Computed values

compound; case; functional; highest harmonic wavenumber [cm-1]
aqueous-phase [Ni(NH3)6]3+; octahedral structure, 2S + 1 = 2; B3LYP-D4/C-PCM with no outer waters; 3565
[TeO(C3H3O4)2(OH)3]- in aqueous media; "octahedral, singlet, ligand bound by 2 carboxyl O, protonated at carboxyl O ×2; ligand, in any protonation state: malonate"; B3LYP-D4/C-PCM with no outer waters; 3734
[Bi(C4H5O6)(H2O)7]²⁺ complex in water; "square antiprismatic, singlet, ligand bound by 1 carboxyl O, protonated at alcohol O ×2 and carboxyl O; ligand, in any protonation state: L-tartrate"; B3LYP-D4/C-PCM with no outer waters; 3827
aqueous [Pb(C3H2O4)2(H2O)]²⁻; "distorted seesaw, singlet, ligand bound by 3 carboxyl O; ligand, in any protonation state: malonate"; B3LYP-D4/C-PCM with no outer waters; 3811
[Ir(C2H4NO2)(H2O)4]²⁺ complex in water; "octahedral, singlet, ligand bound by 1 amine N and 1 carboxyl O; ligand, in any protonation state: glycinate"; B3LYP-D4/C-PCM with no outer waters; 3775
[Mn(C2HO4)(H2O)4]⁺ cation in water; "octahedral, sextet, ligand bound by 2 carboxyl O, protonated at carboxyl O; ligand, in any protonation state: oxalate"; B3LYP-D4/C-PCM with no outer waters; 3832
[AsO(C2O4)(OH)]²⁻ in aqueous solution; "distorted seesaw, singlet, ligand bound by 2 carboxyl O; ligand, in any protonation state: oxalate"; B3LYP-D4/C-PCM with no outer waters; 3736
[WOF4(H2O)]- in aqueous media; spin-1/2, in a distorted octahedral environment; B3LYP-D4/C-PCM with no outer waters; 3823
aqueous [NbO(C10H13N2O8)(H2O)]; "distorted pentagonal bipyramidal, singlet, ligand bound by 2 amine N and 3 carboxyl O, protonated at carboxyl O; ligand, in any protonation state: ethylenediaminetetraacetate"; B3LYP-D4/C-PCM with no outer waters; 3801
[FeI2(H2O)4]⁺ cation in water; octahedral, spin multiplicity 6; B3LYP-D4/C-PCM with no outer waters; 3814
[Sc(HSO4)(H2O)6]²⁺ complex in water; "capped octahedral, singlet, ligand bound by 1 sulfuryl O, protonated at sulfuryl O; ligand, in any protonation state: sulfate"; B3LYP-D4/C-PCM with no outer waters; 3820
[Au(NO3)(OH)]- in aqueous media; "linear, singlet, ligand bound by 1 O; ligand, in any protonation state: nitrate"; B3LYP-D4/C-PCM with no outer waters; 3781
[Mn(SO4)(H2O)5]⁺ cation in water; "octahedral, quintet, ligand bound by 1 sulfuryl O; ligand, in any protonation state: sulfate"; B3LYP-D4/C-PCM with no outer waters; 3822
[Mg(C4H3O6)(H2O)4]- in aqueous media; "octahedral, singlet, ligand bound by 1 alcohol O and 1 alcohol OH, protonated at coordinated alcohol O; ligand, in any protonation state: L-tartrate"; B3LYP-D4/C-PCM with no outer waters; 3844
[Ce(C4H4O6)(OH)(H2O)5]⁰(aq); "distorted pentagonal bipyramidal, doublet, ligand bound by 1 carboxyl O, protonated at alcohol O ×2; ligand, in any protonation state: L-tartrate"; B3LYP-D4/C-PCM with no outer waters; 3866
[Pb(C2H7O7P2)(H2O)4]⁺ cation in water; "distorted pentagonal pyramidal, singlet, ligand bound by 2 phosphoryl O, protonated at alcohol O and phosphoryl O ×3; ligand, in any protonation state: 1-hydroxyethane-1,1-diphosphonate"; B3LYP-D4/C-PCM with no outer waters; 3819
[Fe(C6H9N3O2)(OH)(H2O)3]²⁺ complex in water; "octahedral, sextet, ligand bound by 1 carboxyl O and 1 ring N, protonated at amine N and ring N; ligand, in any protonation state: L-histidinate"; B3LYP-D4/C-PCM with no outer waters; 3817
aqueous [Ce(C3H2O4)2(OH)(H2O)2]²⁻; "distorted pentagonal bipyramidal, doublet, ligand bound by 4 carboxyl O; ligand, in any protonation state: malonate"; B3LYP-D4/C-PCM with no outer waters; 3866
aqueous [Ag(C3H2O4)2]³⁻; "linear, singlet, ligand bound by 2 carboxyl O; ligand, in any protonation state: malonate"; B3LYP-D4/C-PCM with no outer waters; 3126